Formula & Space group & Case & Theory & Remark & Result \\
\hline
praseodymium stannate & Fd$\bar{3}$m & - & r2SCAN meta-GGA & 4f levels left out & E above hull 0.0 meV/atom; crystallographic density D$_{x}$ 6.90 g/cm3; energy of formation including the spin-orbit interaction -2.750 eV/atom \\
As$_{2}$AuK$_{5}$ & P6$_{3}$/mmc & positive charge carriers (holes) & HSE06+SOC & - & thermopower S with 1e+18 carriers/cm³ at 600 K 784 μV K⁻¹; thermopower S with 1e+19 carriers/cm³ at 600 K 587 μV K⁻¹; thermopower S with 1e+20 carriers/cm³ at 600 K 389 μV K⁻¹; thermopower S with 1e+21 carriers/cm³ at 600 K 187 μV K⁻¹ \\
Cl$_{6}$NaRb$_{2}$Rh & P$\bar{3}$m1 & at 300 K & r²SCAN+rVV10 & - & heat-carrier mean free path (median) 7.0 nm; κ-weighted median phonon speed 1.8 km/s; median lifetime of heat-carrying phonons 3.6 ps \\
Mn2CoSn & Imm2 & - & r2SCAN meta-GGA & - & Mn-projected mean phonon frequency 177 cm^-1; Co-projected mean phonon frequency 151 cm^-1; Sn-projected mean phonon frequency 137 cm^-1 \\
CsAs4O6I & P6/mmm & - & r²SCAN+rVV10 & - & I c-axis RMS displacement at 298 K 0.151 Å; I RMS displacement ⊥ c at 298 K 0.121 Å \\
BiO$_{6}$VZn$_{2}$ & P$\bar{1}$ & at 300 K & r2SCAN meta-GGA & - & lattice contribution to the thermal conductivity 1.8 W/mK; isotope-pure lattice thermal conductivity (LTC) 1.8 W/mK; lattice thermal conductivity at a crystallite size of 100 nm 1.4 W/mK; thermal diffusivity due to phonons 0.71 mm²/s; volumetric specific heat at constant volume 2.49 MJ/(m³ K); heat-capacity-weighted relative anharmonic linewidth (% of phonon frequency) 4.0 \\
BiRb$_{2}$Se$_{4}$Y & P2/m & at 300 K & r²SCAN+rVV10 & - & ω at 50% κ$_{ph}$ accumulation 39 cm^-1; ω at 90% κ$_{ph}$ accumulation 101 cm^-1 \\
AgGaO$_{8}$Se$_{2}$ & C2/m & n-type carriers & r²SCAN+SOC & - & maximum S²σ/τ at 300 K 2.7 ×10¹⁰ W/(m K² s); maximum S²σ/τ at 600 K 7.6 ×10¹⁰ W/(m K² s); maximum S²σ/τ at 900 K 14 ×10¹⁰ W/(m K² s) \\
zinc diselenite & C2/c & - & r2SCAN meta-GGA & without LO-TO splitting & highest phonon wavenumber at q = 0 (without LO–TO splitting) 868 cm^-1 \\
3R-cuprous aluminate & - & positive charge carriers (holes) & HSE06+SOC & - & thermopower S with 1e+18 carriers/cm³ at 900 K 886 μV K⁻¹; thermopower S with 1e+19 carriers/cm³ at 900 K 688 μV K⁻¹; thermopower S with 1e+20 carriers/cm³ at 900 K 489 μV K⁻¹; thermopower S with 1e+21 carriers/cm³ at 900 K 289 μV K⁻¹ \\
HfZrTiNi2Pd2As4 & Pm & holes & r²SCAN+SOC & The undoped crystal's own electrons and holes change the coefficient by 10 μV/K or more up to 10²⁰ per cm³ at 300 K, up to 10²¹ at 600 K and up to 10²¹ at 900 K, and the second set's often at heavier doping and lower temperature too. Those values, of which some even have their sign reversed, hang on the overlap, and on giving electrons and holes the same relaxation time. r2SCAN can close a real gap. HSE06 gives these bands no gap & maximum S²σ/τ at 300 K 5.1 ×10¹⁰ W/(m K² s); maximum S²σ/τ at 600 K 5.2 ×10¹⁰ W/(m K² s); maximum S²σ/τ at 900 K 2.6 ×10¹⁰ W/(m K² s) \\
CdLi$_{2}$O$_{4}$Si & Pnma & at 300 K & r2SCAN meta-GGA & - & κ$_{lat}$ (a axis) 4.2 W/mK; lattice thermal conductivity κ$_{l}$ in the b direction 8.3 W/mK; lattice thermal conductivity along [001] 6.2 W/mK \\
CaLaCuSe2S & Cmcm & - & HSE06+SOC & - & thermopower of the undoped material at 900 K assuming DOS-proportional scattering -862 μV K⁻¹ \\
As$_{3}$InO$_{9}$ & Cc & - & r2SCAN meta-GGA & - & conduction-band Fröhlich electron–phonon coupling constant 2.03; electron polaron binding energy 120 meV; electron polaron mass 0.70 m_0; α$_{h}$ 5.36; binding energy of the hole polaron 334 meV; ⟨ħω_LO⟩ 57 meV \\
AuScTe2 & P-421m & - & r²SCAN+rVV10 & - & theoretical minimum vertical band gap in the presence of SOC 0.16 eV \\
GdO$_{3}$Y & Pnma & - & r²SCAN and HSE06 & has imaginary modes & ion-clamped dielectric constant 3.95; real part of the refractive index 1.99; birefringence 0.060; electronic zero-frequency reflectivity R(0) 0.109; optical polarizability 8.50 Å³ per formula unit; maximum polar-mode LO frequency ω$_{LO}$ 659 cm^-1 \\